Computed values

Calculations on NaCd (Fd3̄m) with r2SCAN yield a magnetic moment of 0.00 Bohr magnetons per atom.
Calculations on BiCuP₂S₆ (P1̄) with r²SCAN+rVV10 yield a magnetic moment of 0.00 Bohr magnetons per atom.